Computed values

| Formula | Space group | System | Method | Remark | Result |
|---|---|---|---|---|---|
| Ge<sub>2</sub>As<sub>2</sub>Se<sub>5</sub> | P-3m1, #164 | - | HSE06+SOC | - | undoped thermopower S at room temperature with relaxation time inversely proportional to the DOS -258 μV K⁻¹ |
| Ra2PtAmO6 | Fm-3m | - | r²SCAN | - | Am magnetic moment 4.57 μB |
| LiNbO3-type zinc metastannate | R3c, #161 | point defect Zn<sub>i</sub>, at the defect's most favorable μ limit | r²SCAN with HSE06 band edges | further charges may be stable | defect formation energy at the valence band maximum (q = +1) -0.82 eV |
| NaV<sub>2</sub>Br<sub>8</sub> | C2/m, #12 | - | HSE06 | - | size of the largest magnetic moment inside any vanadium atomic sphere 1.75 μB |
| NaAu(IO<sub>3</sub>)<sub>4</sub> | P1, #1 | - | r²SCAN | - | modulus of the gold nuclear quadrupole coupling e²Qq/h 187 MHz; maximum gold nuclear quadrupole resonance (NQR) frequency 94.6 MHz |
| Zr<sub>6</sub>CuBi<sub>2</sub> | P-62m, #189 | neutral point defect V<sub>Bi</sub>, under bismuth-rich conditions | r²SCAN | ends as Cu on Bi's site, 4.9 Å from a vacancy of Cu | ΔM<sub>net</sub> 0.0 μB |
| Ti<sub>2</sub>Co<sub>3</sub>Si | P6<sub>3</sub>/mmc, #194 | - | r²SCAN+SOC | - | magnetocrystalline anisotropy constant 0.038 MJ/m³; MCA energy 0.0057 meV per magnetic atom |
| RbAuNpTe<sub>3</sub> | Cmcm, #63 | Mössbauer hyperfine parameters of 197Au | r²SCAN+rVV10 | - | Au Mössbauer ΔE<sub>Q</sub> -0.60 mm/s; gold electric field gradient (V<sub>zz</sub>) -5.67 ×10²¹ V/m²; EFG asymmetry parameter η at the Au site 0.10 |
| Sc4Co2CuGa | R-3m | - | r²SCAN+SOC | - | Ga orbital moment for magnetization along the c axis -0.002 μB; Ga orbital moment for magnetization along the a axis -0.001 μB |
| NiPdPtZn | I-4m2, #119 | - | r²SCAN+SOC | - | magnetocrystalline anisotropy constant 1.55 MJ/m³; MCA energy 0.52 meV per magnetic atom; magnetocrystalline anisotropy field μ₀H_A 14 T; hardness parameter κ 4.92; theoretical limit of the magnetic energy product (BH)_max 16 kJ/m³ |
| CuCrSbO<sub>6</sub> | P4<sub>2</sub>nm, #102 | - | r²SCAN | - | Curie point 156 K |
| film of c-BN(100) on tetragonal Pb<sub>2</sub>ZrTiO<sub>6</sub>(110) [perovskite (100)] | - | - | r²SCAN+rVV10 with HSE06 band edges | this method missed its lab check | electron barrier from Pb<sub>2</sub>ZrTiO<sub>6</sub> into BN 3.56 eV |
| Ag<sub>3</sub>Cd<sub>2</sub>RuO<sub>6</sub> | C2/m, #12 | - | r²SCAN+SOC | - | orbital moment per Ru atom for M ∥ [1 0 0.31] -0.005 μB; Ru orbital magnetic moment (spin quantization axis along b) -0.006 μB |
| Hf<sub>5</sub>CuPb<sub>3</sub> | P6<sub>3</sub>/mcm, #193 | neutral point defect V<sub>Pb</sub>, under lead-rich conditions | r²SCAN | ends as Cu on Pb's site beside a vacancy of Cu | defect formation energy 1.15 eV |
| Ti<sub>2</sub>Ni<sub>2</sub>IrPtGa<sub>2</sub> | Pm, #6 | - | r²SCAN | - | DOS at the Fermi level (SOC included) 0.61 per eV per atom |
| LaPtCu<sub>4</sub> | P-6m2, #187 | - | r²SCAN | - | platinum electric field gradient (V<sub>zz</sub>) -14.9 ×10²¹ V/m²; EFG asymmetry parameter η at the Pt site 0.00 |